Compound & System & Functional & Remark & Fundamental frequency in the Morse oscillator model [cm⁻¹] \\
\hline
SiO₂(101) (α-cristobalite, 4.9 single silanols/nm²) & band of the O-H stretch of hydrogen-bonded OH bonded to Mo (one mode per cell) at the reacting site after the step O-MoCl4* + H2O → O-MoCl3(OH)* + HCl (earlier: MoCl5 binds at O-H and loses Cl as HCl), 1.6 nm² cell & r²SCAN+rVV10 & such values missed their lab check in r2SCAN+rVV10; the product may have lower forms; rough for a hydrogen-bonded group & 2754 \\